Computed values

Task: estimate the WC result for cubic K2TaAlO6 (Fm-3m, No. 225) (-4.5% [001] uniaxial strain).
Answer: mean density of states in a window of roughly ±0.2 eV centred on E_F 0.617 states/eV per atom

Task: estimate the DFT (PBEsol) result for Nb5Pb (Cmmm) (+3.6% shear strain between [001] and [100]).
Answer: mean density of states in a window of roughly ±0.2 eV centred on E_F 0.845 states/eV per atom, strain-induced change in total energy 6.106 meV atom⁻¹ and shear stress 2.983 GPa